Simulation summary

Rb2MnF5 (P4/mmm), Ti substituting for Mn, 1 in 4
functional: PBE0
remark: doubtful
calculated widest gap near the Fermi level: 2.821 eV

Sc2Rh5ZnB2 (scandium rhodium zinc boride) (P4/mbm, no. 127), Se-on-B substitution (Se_B), sublattice concentration 1/8
functional: DFT (PBEsol)
density of states within about 0.4 eV of the Fermi level: 0.351 states/eV per atom

NaBaHgBi intermetallic (F-43m, no. 216), neutral Na vacancy (V_Na), 32-atom supercell
functional: DFT (PBEsol)
calculated widest gap near the Fermi level: 0.588 eV
calculated gap between filled and empty levels: 0.000 eV

BaCaMnTe3 (Cmcm), Sb substituting for Te (6-fold site), 1 in 18
functional: r2SCAN+rVV10
remark: not the ground state; doubtful: it includes the strain energy of another functional's geometry
substitution energy: 1.8 eV

Bi2InFeO6 (bismuth indium iron oxide) (R3, no. 146)
functional: LAK
calculated widest gap near the Fermi level: 2.088 eV
calculated gap between filled and empty levels: 2.088 eV

Ti2CrCN2 (I4mm, no. 107)
functional: OFR2
remark: not the ground state
density of states within about 0.4 eV of the Fermi level: 0.270 states/eV per atom
spin polarisation near the Fermi level: -21.65 %
largest spin moment on one atom: 2.448 μB

Mo4C3 (molybdenum carbide) (R3m, no. 160)
functional: SevenNet-0 (machine-learned potential)
volume: 11 Å³ per atom

SrCuGa2Al intermetallic (I-4m2, no. 119), (100) surface plane, 8.4 Å thick
functional: r2SCAN+SOC
surface energy: 1.1 J/m²

YBi3C6N12 (R3, no. 146)
functional: DFT (PBEsol)
volume: 17 Å³ per atom

HfO2 (hafnium oxide) (Pbcn, no. 60)
functional: DFT (PBEsol)
median energy of the optical transitions: 8.546 eV

Ti2NiZn5 intermetallic (I4/mmm, no. 139)
functional: DFT (PBEsol)
volume: 14 Å³ per atom

Mg2Cd3SSe4 (Cm), neutral S interstitial, 30-atom cell, from the pure elements
functional: DFT-LDA
remark: doubtful: it includes the strain energy of another functional's geometry
defect formation energy: 0.5 eV

Zr3O (zirconium oxide) (R-3c, no. 167), Nb-on-Zr substitution (Nb_Zr), sublattice concentration 1/24
functional: r2SCAN meta-GGA
substitution energy: 0.9 eV

ZnVF5 (C2/c), neutral Zn vacancy, 28-atom cell
functional: r2SCAN meta-GGA
mean outward shift of the defect site's first shell of neighbours: 0.233 Å
largest shift of a host atom: 0.595 Å

Ru2Ir3Zn (P4/mmm), (101) surface, 13.1 Å film
functional: HSE06 hybrid DFT
work function: 4.6 eV

SrNiGe2 (strontium nickel germanide) (R-3m, no. 166), (11-20) surface plane, 8.0 Å thick
functional: r2SCAN meta-GGA
density of states within about 0.2 eV of the Fermi level: 0.562 states/eV per atom

Ga6P2AsSb3 (P1, no. 1)
functional: r2SCAN meta-GGA
lattice constant a: 4.104 Å
lattice constant b: 6.776 Å
lattice constant c: 10.85 Å

TaNbNi intermetallic (Fddd, no. 70), (100) surface plane, 7.5 Å thick
functional: r2SCAN meta-GGA
density of states within about 0.2 eV of the Fermi level: 1.062 states/eV per atom

In4SiCS2 (I-42m, no. 121)
functional: PET-OMAD-S+D3(BJ) (machine-learned potential)
volume: 23 Å³ per atom

La3Ag2Ga4 intermetallic (C2/m, no. 12)
functional: SOGGA
remark: doubtful: it includes the strain energy of another functional's geometry
energy of formation: -0.6 eV per atom

BaMg2AuAg (I4mm), (100) surface, 8.9 Å film
functional: mBEEF
remark: doubtful: it includes the strain energy of another functional's geometry
surface energy: 0.7 J/m²

Ti8C5 (R-3m), Zn substituting for Ti (3-fold site), 1 in 16
functional: BEEF-vdW
remark: doubtful: it includes the strain energy of another functional's geometry
substitution energy: 2.0 eV

Fe2Pt3Al intermetallic (Cmmm, no. 65), (010) surface plane, 11.7 Å thick
functional: PBEsol+DMFT
calculated band gap: 0.0 eV

CrMn3Te8 (chromium manganese telluride) (R-3m, no. 166), freestanding sheet, 2 layers thick
functional: HSE03
calculated band gap: 0.0 eV

RhCo2Pt intermetallic (I-4m2, no. 119), (100) surface plane, 7.4 Å thick
functional: r2SCAN+rVV10
surface energy: 2.6 J/m²

Hf6PtAl2 intermetallic (P-62m, no. 189), Cd-on-Al substitution (Cd_Al), sublattice concentration 1/6
functional: HSE06 hybrid DFT
density of states within about 0.4 eV of the Fermi level: 0.658 states/eV per atom

ZnIn4Ga5 (P1)
functional: HSE06 hybrid DFT
density of states within about 0.4 eV of the Fermi level: 0.355 states/eV per atom

InGaS3 (indium gallium sulfide) (P61, no. 169), Se-on-S substitution (Se_S) (site 2 of 3), sublattice concentration 1/18
functional: HSE06 hybrid DFT
substitution energy: 0.1 eV

Au3Sb2 (gold antimonide) (P-3m1, no. 164)
functional: DFT (PBEsol)
volume: 22 Å³ per atom

La3Pd2NiSn3 (P-62m), (10-10) surface, 6.6 Å film
functional: DFT (PBEsol)
surface energy: 1.2 J/m²

CdZn3Sn2O8 (R-3m), neutral Cd-on-Zn antisite, 28-atom cell, from the pure elements
functional: WC
remark: doubtful: it includes the strain energy of another functional's geometry
defect formation energy: 1.2 eV

NbRhAl2 intermetallic (P4/mmm, no. 123)
functional: HSE06 hybrid DFT
remark: doubtful: it includes the strain energy of another functional's geometry
energy of formation: -0.9 eV per atom